Calculated properties

Within r2SCAN meta-GGA, a Sn atom occupying an Al lattice site (site 2 of 2) in gallium aluminum arsenide Ga4Al3As7 (P1) (substituted fraction x = 1/6) (remark: doubtful) is found to have a ΔE_sub of 2.1 eV. The (110) surface of Ta3Mo2 (I4/mmm) (4.5 Å film) was studied in GGA-PBEsol, where its surface energy σ equals 2.9 J/m². A neutral vacant Sn site in Si4C3Sn (R3m) (vs. pure elements, 32 atoms/cell) was studied in GGA-PBEsol, where its defect formation energy equals 3.3 eV. A neutral vacant Li site in rubidium lithium aluminum hydride Rb2LiAlH6 (P-3m1) (60-atom supercell) was studied in DD-r2SCANH, where its theoretical widest DOS gap near the Fermi level E_F equals 3.410 eV, its total magnetization of the cell equals 1 μ_B and its maximum atom-resolved spin moment equals 0.052 μ_B.